Calculated properties

CrSi2 in P6422 by DFT-HSE06 => calculated band gap 1.40 eV [observed: band gap = 0.35 eV (C40, thermal gap, resistivity and Hall effect)]